Crystal; Symmetry; Case; Functional; Remark; Surface energy [J/m2]
Be7B2C3; P63mc; (0001) surface; DFT (r2SCAN); may be polar; 0.89
NbVAs2; P21/m; (10-1) surface; DFT (r2SCAN); -; 1.41
(001) tetragonal intermetallic Y2Rh3AuCd2 surface; #115; -; r2SCAN+rVV10; -; 1.56
(110) tetragonal tungsten silicide W3Si4 surface; #139; -; DFT (r2SCAN); -; 2.39
(20-1) monoclinic BeB10C4 surface; #5; -; DFT (r2SCAN); -; 2.03
(001) monoclinic Na3BP2O8 surface; #15; -; DFT (r2SCAN); -; 0.53
MgScZrN3; C2/m; (131) surface; DFT (r2SCAN); -; 1.30
AlVBO4; Imma; (013) surface; DFT (r2SCAN); may be polar; 0.90
RuTaO5; Pbam; (021) surface; DFT (r2SCAN); -; 0.74
(112) monoclinic intermetallic NaIn3 surface; #12; -; DFT (r2SCAN); perhaps lowered by a distortion; 0.52
(100) B19 WIr surface; #51; -; DFT (r2SCAN); -; 2.84
(110) cubic intermetallic NiGaAl surface; #216; no spin; DFT (r2SCAN); -; 1.51